formula, case, functional, remark, neutral SiH removal energy at frozen geometry [eV]
H-passivated Si(111) (one H per top-layer Si), "recoil ejection of SiH from the surface, whole SiH group kicked along the outward surface normal, 3 Si–Si bonds to the surface, group's Si atom 1.50 Å below the topmost atom, 1.15 nm² cell, 0 K", RPBE on r²SCAN geometries, the same calculation in r2SCAN missed its lab check on differences between elements' cohesive energies, 6.10